* Pb$_{2}$Si$_{4}$CGe$_{5}$ (P3m1), pressurized to 3 GPa: r²SCAN+rVV10 density of states within about 0.4 eV of the Fermi level 0.317 states/eV per atom
* ReMoS$_{4}$ (Pmma): r2SCAN density of states within about 0.4 eV of the Fermi level 0.395 states/eV per atom
* Cr$_{4}$Nb$_{4}$CN$_{3}$ (Amm2), +6.75% [100]/[010] shear strain: PBEsol density of states within about 0.4 eV of the Fermi level 0.419 states/eV per atom, energy relative to the unstrained cell 46.45 meV/atom, shear stress 19.78 GPa
* ordered W$_{0.125}$Mo$_{0.875}$N (P3m1), biaxial ε$_{∥}$ = -4.5%, (0001) plane: PBE density of states within about 0.4 eV of the Fermi level 0.506 states/eV per atom, energy relative to the unstrained cell 84.75 meV/atom, mean in-plane stress, positive in tension -29.50 GPa
* Nb$_{4}$TaTiN$_{6}$ (P3m1), +2.25% [0001]/[1-100] shear strain: rev-vdW-DF2 density of states within about 0.4 eV of the Fermi level 0.285 states/eV per atom
* Zr$_{8}$CN$_{7}$ (C2/m), ε_[100] = +3.6%, uniaxial: r2SCAN density of states within about 0.4 eV of the Fermi level 0.299 states/eV per atom
* CdMnBa$_{2}$O$_{4}$ (P4/mmm): PBEsol density of states within about 0.4 eV of the Fermi level 0.130 states/eV per atom, largest spin moment on one atom 2.328 μB
* Al$_{5}$Co (R-3c), keeping the MoAl$_{5}$ lattice: PBE density of states within about 0.4 eV of the Fermi level 0.681 states/eV per atom
* NbHfSiGeO$_{8}$ (Cm): r2SCAN density of states within about 0.4 eV of the Fermi level 0.225 states/eV per atom
* MoRu$_{4}$NbC$_{6}$ (P-6m2), +4.5% uniaxial deformation along [0001], cell otherwise fixed: PBE density of states within about 0.4 eV of the Fermi level 0.563 states/eV per atom
* In$_{7}$Cu$_{2}$Ag$_{2}$Au (P2): PBEsol density of states within about 0.4 eV of the Fermi level 0.357 states/eV per atom
* Zr$_{2}$HfN$_{3}$ (P2/m), +1.5% equibiaxial strain in (001), other strain components zero: r2SCAN density of states within about 0.4 eV of the Fermi level 0.320 states/eV per atom, energy relative to the unstrained cell 10.03 meV/atom, mean in-plane stress, positive in tension 8.647 GPa
* Sr2TiIrO6 (P4/mcc): PBE (remark: doubtful: the average over energy may be far from the value at the Fermi level itself, and can even change the other way) density of states within about 0.4 eV of the Fermi level 0.310 states/eV per atom
* WSiC$_{2}$ (Pm), ε_[010] = +0.5%, uniaxial: PW91 density of states within about 0.4 eV of the Fermi level 0.358 states/eV per atom
* B$_{3}$N$_{2}$As (C2/m), keeping the B$_{3}$N$_{2}$P lattice: LDA density of states within about 0.4 eV of the Fermi level 0.146 states/eV per atom
* WS$_{2}$ (tungsten disulphide) (P2$_{1}$/c): r2SCAN density of states within about 0.4 eV of the Fermi level 0.236 states/eV per atom
* Sc$_{5}$Y$_{2}$N$_{7}$ (Immm): PBEsol density of states within about 0.4 eV of the Fermi level 0.042 states/eV per atom
* TiMo$_{3}$S$_{5}$Se$_{3}$ (P3m1): LDA density of states within about 0.4 eV of the Fermi level 0.202 states/eV per atom
* Sn$_{3}$CuHf$_{5}$ (P6$_{3}$/mcm), pressurized to 2 GPa: PBEsol density of states within about 0.4 eV of the Fermi level 0.693 states/eV per atom
* ordered PtS$_{0.2}$SeTe$_{0.8}$ (P3m1): PBE+D3(BJ) density of states within about 0.4 eV of the Fermi level 0.327 states/eV per atom
* ScB$_{7}$N$_{8}$ (P-6m2): PBE+D3(BJ) density of states within about 0.4 eV of the Fermi level 0.090 states/eV per atom
* Hf3Mo3C2N4 (P3m1): MS2 density of states within about 0.4 eV of the Fermi level 0.417 states/eV per atom
* CoSnO$_{2}$ (Pmmm): RPBE (remark: doubtful) density of states within about 0.4 eV of the Fermi level 0.654 states/eV per atom
* NbVO$_{4}$ (Pmmm), biaxial ε$_{∥}$ = +1%, (001) plane: PBE density of states within about 0.4 eV of the Fermi level 0.530 states/eV per atom, spin polarisation near the Fermi level 69.39 %, largest spin moment on one atom 1.581 μB, energy relative to the unstrained cell 2.959 meV/atom, mean in-plane stress, positive in tension 4.556 GPa